Computed values

Co at the coherent interface of Ir(111) with Ru(0001), one solute atom per 0.77 nm², matched at 1:1 surface cells, rotated by 0°, Ru strained by 0.5% and 0.5%; GGA-PBEsol (remark: not checked against measurements; an idealized interface, with no sites tried inside the Ru); segregation energy from a substitutional site in bulk Ir (negative if bound) (most stable site) 0.01 eV
manganese at the coincidence-lattice interface of iridium (111) with the aluminum-terminated (0001) face of α-phase Al₂O₃, one solute atom per 0.77 nm², matched at 3:1 surface cells, rotated by 30°, Al2O3 strained by -1.1% and -1.1%; r²SCAN (remark: not checked against measurements; an idealized interface, with no sites tried inside the Al2O3; the cell's two interfaces act on each other across the thin layer); segregation energy from a substitutional site in bulk Ir (negative if bound) (most stable site) -0.42 eV
F at the Σ5 (210)[001] symmetric tilt grain boundary in fcc Ir, substituting for Ir 1.0 Å from the boundary plane, one solute atom per 0.83 nm²; r²SCAN (remark: this method missed its lab check; the solute relaxes over 1 Å off that site); segregation energy from a substitutional site in bulk Ir (negative if bound) -1.35 eV
interfacial Cl in the Ir(111)/N-TaN(0001) coincidence interface (N-terminated TaN, WC structure type), one solute atom per 1.02 nm², matched at 16:13 surface cells, rotated by 13.9°, TaN strained by 2.7% and 2.7%; r²SCAN (remark: not checked against measurements; an idealized interface, with no sites tried inside the TaN); segregation energy from a substitutional site in bulk Ir (negative if bound) (most stable site) -3.92 eV
W at the coincidence-lattice interface between Ir(111) and Si-terminated 3C-SiC(111), one solute atom per 0.77 nm², matched at 4:3 surface cells, rotated by 30°, SiC strained by 1.9% and 1.9%; RPBE (remark: not checked against measurements; an idealized interface, with no sites tried inside the SiC); segregation energy from a substitutional site in bulk Ir (negative if bound) (most stable site) -0.06 eV
Nb at the Ir/TiN coincidence phase boundary with (111) planes facing each other and Ti-terminated TiN, substituting on the most compressed Ir site, one solute atom per 1.02 nm², matched at 16:13 surface cells, rotated by 13.9°, TiN strained by 0.8% and 0.8%; r²SCAN (remark: not checked against measurements; an idealized interface, with no sites tried inside the TiN); segregation energy from a substitutional site in bulk Ir (negative if bound) 0.35 eV
Zr at the coincidence interface of Ir(111) with O-terminated α-quartz SiO2(0001), substituting on the most open Ir site, one solute atom per 0.83 nm², matched at 13:4 surface cells, rotated by 13.9°, SiO2 strained by -0.4% and -0.4%; r²SCAN (remark: not checked against measurements; an idealized interface, with no sites tried inside the SiO2; the partner has distorted; may depend strongly on the coverage; the solute relaxes over 1 Å off that site); segregation energy from a substitutional site in bulk Ir (negative if bound) -2.55 eV
Mg at the Ir(111)/bcc Ta(110) coincidence interface, substituting on the most compressed Ir site, one solute atom per 0.77 nm², matched at 6:5 surface cells, rotated by 19.5°, Ta strained by 0.8% and -1.3%; r²SCAN (remark: not checked against measurements; an idealized interface, with no sites tried inside the Ta); segregation energy from a substitutional site in bulk Ir (negative if bound) -0.09 eV